Simulation summary

Ba2FO3Ti in No. 129
functional: r2SCAN+U
hydrostatic pressure coefficient of the energy gap: -16.6 meV/GPa
theoretical band-gap deformation potential dE_g/d ln V: 1.57 eV
theoretical volume deformation potential of the minimum direct band gap: 1.55 eV
normalized volume derivative of the magnetic moment, (V/M)(dM/dV): 0.19
modulus of hydrostatic compression: 94.1 GPa

KSn2Se4 in Cm
functional: r2SCAN+rVV10
hydrostatic pressure coefficient of the energy gap: 45.6 meV/GPa
theoretical band-gap deformation potential dE_g/d ln V: -0.88 eV
theoretical volume deformation potential of the minimum direct band gap: -0.01 eV
modulus of hydrostatic compression: 19.2 GPa

As4Ba3Ni6O24V2 in No. 1
functional: r2SCAN+U
hydrostatic pressure coefficient of the energy gap: 1.2 meV/GPa
theoretical band-gap deformation potential dE_g/d ln V: -0.07 eV
normalized volume derivative of the magnetic moment, (V/M)(dM/dV): 0.02
modulus of hydrostatic compression: 58.2 GPa

SrNiO3 in P63mc
functional: r2SCAN+U
hydrostatic pressure coefficient of the energy gap: -1.9 meV/GPa
theoretical band-gap deformation potential dE_g/d ln V: 0.16 eV
theoretical volume deformation potential of the minimum direct band gap: 0.48 eV
modulus of hydrostatic compression: 85.4 GPa

I6Rb4Yb in No. 167
functional: r2SCAN+rVV10
hydrostatic pressure coefficient of the energy gap: 204 meV/GPa
theoretical band-gap deformation potential dE_g/d ln V: -2.68 eV
theoretical volume deformation potential of the minimum direct band gap: -2.69 eV
modulus of hydrostatic compression: 13.2 GPa

C7H11NO5 in No. 2
functional: r2SCAN+rVV10
hydrostatic pressure coefficient of the energy gap: -102 meV/GPa
theoretical band-gap deformation potential dE_g/d ln V: 1.78 eV
theoretical volume deformation potential of the minimum direct band gap: 1.85 eV
modulus of hydrostatic compression: 17.4 GPa

O12P4Th in No. 2
functional: DFT-r2SCAN
hydrostatic pressure coefficient of the energy gap: 84.9 meV/GPa
theoretical band-gap deformation potential dE_g/d ln V: -4.13 eV
modulus of hydrostatic compression: 48.7 GPa

S5V3 in No. 1
functional: DFT-r2SCAN
hydrostatic pressure coefficient of the energy gap: -16.5 meV/GPa
theoretical band-gap deformation potential dE_g/d ln V: 0.90 eV
theoretical volume deformation potential of the minimum direct band gap: 1.04 eV
normalized volume derivative of the magnetic moment, (V/M)(dM/dV): 2.66
modulus of hydrostatic compression: 54.6 GPa

MnO5PV in No. 2
functional: r2SCAN+U
hydrostatic pressure coefficient of the energy gap: -12.1 meV/GPa
theoretical band-gap deformation potential dE_g/d ln V: 1.01 eV
theoretical volume deformation potential of the minimum direct band gap: 1.59 eV
normalized volume derivative of the magnetic moment, (V/M)(dM/dV): 0.08
modulus of hydrostatic compression: 83.6 GPa

Ba2H3I in No. 164
functional: DFT-r2SCAN
hydrostatic pressure coefficient of the energy gap: -23.0 meV/GPa
theoretical band-gap deformation potential dE_g/d ln V: 0.67 eV
theoretical volume deformation potential of the minimum direct band gap: -0.42 eV
modulus of hydrostatic compression: 29.2 GPa

Li2SiAs2 in Ibam
functional: DFT-r2SCAN
hydrostatic pressure coefficient of the energy gap: -56.2 meV/GPa
theoretical band-gap deformation potential dE_g/d ln V: 1.78 eV
theoretical volume deformation potential of the minimum direct band gap: 0.92 eV
modulus of hydrostatic compression: 31.6 GPa

Bi2GeSe4 in No. 160
functional: r2SCAN+rVV10
hydrostatic pressure coefficient of the energy gap: 36.0 meV/GPa
theoretical band-gap deformation potential dE_g/d ln V: -1.12 eV
theoretical volume deformation potential of the minimum direct band gap: -0.16 eV
modulus of hydrostatic compression: 31.2 GPa

C8H8B2F4 in P21/c
functional: r2SCAN+rVV10
hydrostatic pressure coefficient of the energy gap: -49.5 meV/GPa
theoretical band-gap deformation potential dE_g/d ln V: 0.67 eV
theoretical volume deformation potential of the minimum direct band gap: 0.67 eV
modulus of hydrostatic compression: 13.5 GPa

Sr2B2O5 in P-1
functional: DFT-r2SCAN
hydrostatic pressure coefficient of the energy gap: 58.4 meV/GPa
theoretical band-gap deformation potential dE_g/d ln V: -3.76 eV
theoretical volume deformation potential of the minimum direct band gap: -4.48 eV
modulus of hydrostatic compression: 64.4 GPa

CdRh2O4 in Fd-3m
functional: DFT-r2SCAN
hydrostatic pressure coefficient of the energy gap: 9.5 meV/GPa
theoretical band-gap deformation potential dE_g/d ln V: -1.79 eV
theoretical volume deformation potential of the minimum direct band gap: -1.81 eV
modulus of hydrostatic compression: 189 GPa

C3H9Al3NO14P3 in No. 9
functional: r2SCAN+rVV10
hydrostatic pressure coefficient of the energy gap: 2.7 meV/GPa
theoretical band-gap deformation potential dE_g/d ln V: -0.11 eV
theoretical volume deformation potential of the minimum direct band gap: -0.15 eV
modulus of hydrostatic compression: 41.2 GPa